formula	case	method	remark	monolayer height, measured from the uncoated surface's highest atom to the molecules' highest atom with H omitted [Å]
bare Rh(111)	ordered monolayer of the carboxylic acid C13H10O2 (R-COOH → RCOO* + ½ H2, R = biphenyl-4-yl), 3.22 molecules per nm², 1 per cell	rev-vdW-DF2	this kind of calculation missed its lab check	9.3
uncoated NiAl(110) substrate	ordered monolayer of the sulfonic acid C18H38O3S (R-SO3H → RSO3* + ½ H2, R = octadecyl), 2-molecule cell, 3.46 molecules/nm²	rev-vdW-DF2	this kind of calculation missed its lab check	16.9
bare TiO2(110) in the rutile structure	ordered monolayer of the carboxylic acid C9H18O2 (R-COOH → RCOO* + H*, R = octyl, H* on a surface anion), 2-molecule cell, 5.23 molecules/nm²	rev-vdW-DF2	this kind of calculation missed its lab check; sensitive to the slab's thickness; not every molecule is bonded to the surface; protons moved, so the layer isn't quite the equation's product	11.3
clean wurtzite ZnO(10-10)	ordered monolayer of the alcohol C10H5F17O (R-OH → RO* + H*, R = 1H,1H,2H,2H-perfluorodecyl, H* on a surface anion), 1-molecule cell, 2.98 molecules/nm²	rev-vdW-DF2	this kind of calculation missed its lab check; protons moved, so the layer isn't quite the equation's product	11.9
(001) face of bare monoclinic ZrO2	ordered monolayer of the sulfonic acid C8H18O3S (R-SO3H → RSO3* + H*, R = octyl, H* on a surface anion), 1-molecule cell, 3.73 molecules/nm²	rev-vdW-DF2	this kind of calculation missed its lab check	8.8
diamond(111), with one H on each top C atom	ordered monolayer of the alkene C12H7F17 (C-H* + R-CH=CH2 → C-CH2CH2R*, R = 1H,1H,2H,2H-perfluorodecyl), 3.65 molecules per nm², 2 per cell	rev-vdW-DF2	this kind of calculation missed its lab check	15.0
bare SnO2(110) in the rutile structure	ordered monolayer of the amine C10H6F17N (R-NH2 → RNH2*, R = 1H,1H,2H,2H-perfluorodecyl), 2-molecule cell, 1.86 molecules/nm²	rev-vdW-DF2	this kind of calculation missed its lab check; sensitive to the slab's thickness	8.1
bare tetragonal W2N(001), of the β-Mo2N type	ordered monolayer of the thiol C8H18S (R-SH → RS* + ½ H2, R = octyl), 2-molecule cell, 3.64 molecules/nm²	rev-vdW-DF2	this kind of calculation missed its lab check	8.4